Computed values

Crystal	Space group	Case	Method	Remark	Result	observed
tetragonal titanium monosilicide (TiSi)	P4/mmm	constrained to the TiAl lattice	r²SCAN	-	⟨vF⟩ 4.582 10⁵ m/s; elastic stiffness constant C11 185.8 GPa; elastic stiffness constant C12 7.04 GPa; elastic stiffness constant C13 49.86 GPa; elastic stiffness constant C33 166.3 GPa; elastic stiffness constant C44 41.54 GPa	-
tetragonal Cu₂AuSn	P4/mmm	-	LDA	doubtful	⟨vF⟩ 10.60 10⁵ m/s	-
PdTe	F-43m	-	LDA	doubtful	⟨vF⟩ 7.194 10⁵ m/s	-
tetragonal Ag₂NiAu	P4/mmm	at 3 GPa	LDA	-	⟨vF⟩ 5.006 10⁵ m/s	-
hexagonal chromium(II) sulfide (CrS)	P6₃/mmc	-	MS0	not the ground state	⟨vF⟩ 3.937 10⁵ m/s; spin polarisation in the vicinity of the Fermi level 33.47 %; highest spin moment of any atom 3.392 Bohr magnetons	CrS (C2/c): ordered moment 3.4 μB (for Cr, 77 K)
full-Heusler FeCo₂Ge	-	biaxially strained by +2% in the (001) plane	GGA-PBEsol	-	⟨vF⟩ 2.105 10⁵ m/s; spin polarisation in the vicinity of the Fermi level -66.90 %; highest spin moment of any atom 2.759 Bohr magnetons; E_strain 5.465 meV/atom; average in-plane stress (σxx + σyy)/2 (tensile > 0) 3.969 GPa	-
tetragonal Mo₂NiCo	P4/mmm	constrained to the Mo₂RhCo lattice	vdW-DF-cx	doubtful	⟨vF⟩ 3.106 10⁵ m/s	-
cubic PtCu₃	Pm3̄m	+2% (110) biaxial strain, out-of-plane dimension fixed	HSE06	doubtful	⟨vF⟩ 8.589 10⁵ m/s	-
AgInSe2	R-3m	+1% uniaxial strain along [11-20]	r²SCAN	-	⟨vF⟩ 3.494 10⁵ m/s; E_strain 0.507 meV/atom; uniaxial stress (+ tensile, − compressive) 0.767 GPa	-
tetragonal CuInSb	I4mm	-	rev-vdW-DF2	doubtful	⟨vF⟩ 8.760 10⁵ m/s	-
tetragonal LiNbPt₂	P4/mmm	biaxially strained by -1% in the (001) plane	r²SCAN	doubtful	⟨vF⟩ 5.884 10⁵ m/s; E_strain 2.229 meV/atom	-
Cu3Au-type TiPt₃	-	-	rMS-RPBEl	-	⟨vF⟩ 2.864 10⁵ m/s	-